{"compound": "Mg2ZnSeS2", "space_group": "Cmc2_1", "method": "r2SCAN meta-GGA", "average on-site IFC (Mg) [N/m]": 108, "average on-site IFC (Zn) [N/m]": 102, "average on-site IFC (Se) [N/m]": 128, "average on-site IFC (S) [N/m]": 130}
{"compound": "FePd3Pt2", "space_group": "Cmmm", "method": "DFT (PBEsol)", "current-weighted carrier mean free path ℓ (300 K) [nm]": 21, "transport spin polarization P (majority minus minority) [%]": 62}